Simulation summary

According to GGA-PBEsol, intermetallic CoAg<sub>2</sub>Sn<sub>4</sub> [C2/m] (on the lattice of PdAg2Sn4) has a Debye temperature (elastic) of 235.2 K.
According to MS-B86bl, intermetallic Sc<sub>4</sub>ZrNi<sub>5</sub> [P4/mmm] (+4.5% shear strain between [001] and [100]) has a D(E) averaged from about 0.2 eV below to about 0.2 eV above E<sub>F</sub> of 0.776 states/eV per atom.
According to r2SCAN+rVV10, Ti5MoRu4 [P4/mmm] (remark: doubtful: it includes the strain energy of another functional's geometry) has a ΔE<sub>f</sub> of -0.69 eV per atom.
At the r²SCAN level, CaSnN2 [Pmmn] shows a harmonic mean of the directional hole effective masses of 0.747 m0, a Hill shear modulus of 51.49 GPa, a Hill Young's modulus E<sub>H</sub> of 132.7 GPa, a Poisson's ratio (Voigt–Reuss–Hill average) of 0.288 and a longitudinal wave velocity of the polycrystalline aggregate of 5.848 km s⁻¹.
According to PBEsol+D3, Ag<sub>2</sub>BeSiTe<sub>3</sub>S [P1] (remark: doubtful) has a conduction-band effective mass of 0.30 m0.
According to r2SCAN+D3(BJ), anti-CdCl2-type dicesium oxide [R-3m] (-1.5% biaxial strain in the (0001) plane) has an E(ε) − E(0) of 1.331 meV/atom and a ⟨σ<sub>∥</sub>⟩ (tension positive) of -0.413 GPa.
According to r²SCAN, titanite-type CaGe<sub>2</sub>O<sub>5</sub> [C2/c] (-2.4% biaxial strain in the (100) plane) has a conduction-band effective mass of 0.37 m0.
At the GGA-PBEsol level, TaAu<sub>3</sub>S<sub>3</sub>Te [R3m] shows a volume of 26.0 Å³/atom.
According to GGA-PBEsol, the zirconium tungsten niobium carbide ZrWNbC<sub>3</sub> [P3m1] has a ΔE<sub>f</sub> of -0.51 eV per atom.
According to r²SCAN, Lu2SnTe [I-42d] has a conduction-band effective mass of 1.00 m0.
At the PET-MAD-S 1.6 (machine-learned potential) level, In<sub>5</sub>N<sub>3</sub>PAs [R3m] shows a ΔE<sub>f</sub> of -0.03 eV per atom.
At the rev-vdW-DF2 level, carbon bisulfide [Cmce] shows an E<sub>onset</sub> (α = 10 μm⁻¹) of 2.987 eV, a spectral reflectance at 589 nm of 20.29 %, a RI at 589 nm of 2.639, an Im(ñ) at 589 nm of 0.000, a RI at 193 nm of 1.659 and an Im(ñ) at 193 nm of 0.217.
According to PBEsol+DMFT, intermetallic Mn<sub>3</sub>Ir [I4/mmm] has a maximum PM-phase persistent d-shell moment of 1.005 μ_B, a largest instantaneous d-shell moment m<sub>inst</sub> of 2.287 μ_B and a ratio of the quasiparticle effective mass to the band mass of 2.249.
According to HSE, intermetallic W<sub>3</sub>Pt [Pm-3n] (+1% biaxial strain in the (001) plane) has a D(E) averaged from about 0.2 eV below to about 0.2 eV above E<sub>F</sub> of 0.685 states/eV per atom.
At the LDA level, intermetallic MoCo<sub>2</sub>Pt [I4/mmm] (at 7.5 GPa) shows a D(E) averaged from about 0.4 eV below to about 0.4 eV above E<sub>F</sub> of 1.224 states/eV per atom and a maximum spin magnetic moment on a single atom of 0.419 μ_B.
According to GGA-PBEsol, Cd2OTe [I-42d] (+1.5% biaxial strain in the (100) plane) has a calculated E<sub>g</sub> of 0.00 eV.
According to LAK, SnHfSi<sub>2</sub>O<sub>8</sub> [I-4m2] has a volume of 10.7 Å³/atom.
At the HSE06@PBE level, KLaHf2O6 [Amm2] shows a calculated direct band gap of 5.681 eV.
At the GGA-PBEsol level, intermetallic MoPt<sub>3</sub> [R-3m] shows a D(E) averaged from about 0.2 eV below to about 0.2 eV above E<sub>F</sub> of 0.877 states/eV per atom, a mean Fermi velocity ⟨v<sub>F</sub>⟩ of 4.934 10⁵ m/s, a Hill shear modulus of 91.50 GPa, a Hill Young's modulus E<sub>H</sub> of 248.0 GPa, a C<sub>11</sub> of 427.9 GPa and a C<sub>12</sub> of 259.3 GPa.
At the rVV10 level, C22H2F10O2Se3 [P-1] shows a ΔE<sub>f</sub> of -0.47 eV per atom.
At the rVV10 level, W<sub>6</sub>S<sub>3</sub>O [Amm2] shows a calculated E<sub>g</sub> of 0.00 eV.
At the SevenNet-l3i5 (machine-learned potential) level, intermetallic FeCo<sub>3</sub> [I4/mmm] shows a K<sub>0</sub> of 160 GPa.
According to GGA-PBEsol, the strontium magnesium lithium silicide SrMgLiSi<sub>2</sub> [P4<sub>2</sub>/mmc] has a volume of 21.2 Å³/atom.
According to MACE-MPA-0 (machine-learned potential), Ca<sub>4</sub>TeSF<sub>4</sub> [Cmmm] (+2.4% uniaxial strain along [010], other dimensions held) has an E(ε) − E(0) of 3.966 meV/atom and a σ<sub>uniaxial</sub> (tensile > 0) of 2.808 GPa.